First-principles data

Calculations on the reaction Si-O + NH3 → Si-NH2 + H-O of one molecule with one Si-O bond in amorphous SiO2 (at one 1.63 Å bond picked for a low transition state, with the attacked Si bonded to 4 O, and the leaving O to 2 Si at an angle of 143° to the bond) with r2SCAN+rVV10 (remark: this method missed its lab check on reaction energies; a learned potential made the glass) yield a free energy of reaction (each gas at 1 bar, 25 °C) of 0.17 eV, a free energy of reaction (each gas at 1 bar, 400 °C) of 0.78 eV and a free energy of reaction (each gas at 1 bar, 900 °C) of 1.53 eV.
With r²SCAN, we obtain for an In atom (bonded to 5 O; 2.91 Å from the defect) at an O vacancy holding two H (charge 0; as two H on metals; the missing O was bonded to 2 In and 1 Ga; nearest metals Ga at 1.8 Å, In at 2.3 Å, In at 2.4 Å, Ga at 3.2 Å and Ga at 3.4 Å) in underdense amorphous InGaZnO4 of density 5.24 g/cm³ (remark: such values missed their lab check, which had only other elements; a learned potential made the glass) a quadrupole coupling C_Q of ¹¹⁵In of 149 MHz and a field-gradient asymmetry η of 0.23.